DFT results

HSE06 on r2SCAN geometries gives a primary Si recoil in SiGe (#216) (one 11.9 eV recoil event along [-1 1 0.2] in a 144-atom cell at 0 K, 4-fold coordinated by Ge, launched 43° from the vector to a bonded neighbour, initial line of flight passing 0.5 Å from the Si atom 3.9 Å ahead) (remark: not checked against measurements) a trajectory maximum of E_pot − E_pot(perfect crystal) of 10.56 eV.